- silicon (Si), calcium interstitial, charge +1, spin 1/2, about C3v symmetry, nucleus: Si with 4 Si at 2.31 to 2.51 Å and 1 Ca at 2.55 Å, 2.55 Å from the atom with the most spin: hybrid DFT (HSE06) (remark: probably depends on the cell's size) net unpaired spin inside the atomic Voronoi polyhedron 0.022 electrons, spin-up minus spin-down s occupation in the atom's PAW sphere 0.012 electrons, d-projected spin magnetization within the atom's PAW sphere 0.002 electrons
- monoclinic hafnia, oxygen vacancy, charge +1, spin 1/2, on the O site with 3 Hf at a mean 2.08 Å, about C1 symmetry, nucleus: Hf with 6 O at 2.03 to 2.17 Å, 4.1 Å from the atom with the most spin: DD-PBE0 on HSE06 geometries net unpaired spin inside the atomic Voronoi polyhedron 0.183 electrons
- zinc-blende Si₀.₅Ge₀.₅, phosphorus replacing germanium adjacent to the silicon vacancy, an ordered alloy, charge -2, spin 1/2, about Cs symmetry, nucleus: Ge with 4 Si at 2.41 to 2.44 Å, 4.19 Å from the atom with the most spin, mean of 2 alike: DD-PBE0 on HSE06 geometries net unpaired spin inside the atomic Voronoi polyhedron 0.029 electrons
- 4H-silicon carbide, cobalt replacing silicon, 4H polytype, charge -1, spin 2, on the hexagonal site of Si, about Cs symmetry, nucleus: C with 4 Si at 1.87 to 1.89 Å, 4.75 Å from the atom with the most spin, mean of 4 alike: r2SCAN on HSE06 geometries (remark: the ground state is unsure) net unpaired spin inside the atomic Voronoi polyhedron 0.020 electrons
- alpha-quartz silicon dioxide in P3₂21, carbon replacing oxygen adjacent to tin replacing silicon, charge -1, spin 1/2, about C1 symmetry, nucleus: Si with 3 O at 1.62 to 1.65 Å and 1 C at 1.78 Å, 1.78 Å from the atom with the most spin: r2SCAN on HSE06 geometries net unpaired spin inside the atomic Voronoi polyhedron 0.035 electrons
- β-silicon nitride, phosphorus replacing silicon, charge -2, spin 1/2, about C1 symmetry, nucleus: Si with 4 N at 1.72 to 1.74 Å, 5.18 Å from the atom with the most spin: DD-PBE0 on HSE06 geometries (remark: this charge is never the stable one) net unpaired spin inside the atomic Voronoi polyhedron 0.001 electrons